First-principles data

- Hf3InN4 (Pm-3m): PET-OMat-S (machine-learned potential) longitudinal wave speed cL in a polycrystal 5.558 km s⁻¹, aggregate shear-wave velocity VS 3.084 km s⁻¹, ΘD (elastic) 445.8 K